{"formula": "clean Ni(111)", "case": "ordered monolayer of C6H6O (R-OH → RO* + ½ H2, R = phenyl), coverage 3.21 molecules nm⁻², 1 per surface cell", "xc": "r2SCAN+rVV10 on rev-vdW-DF2 geometries", "remark": "not checked against measurements; uncertain by about 0.2 μB", "spin moment of the ferromagnetic slab after coating minus that before [μB per molecule]": -0.5}